DFT results

Q: What does GGA-PBE give for Li2KAgF4 in I-4 (remark: doubtful: the cell and its end members may not have kept one structure)?
A: The enthalpy of mixing ΔH_mix from the I-42d end members LiAgF2 and LiKF2 is 3.470 meV/atom.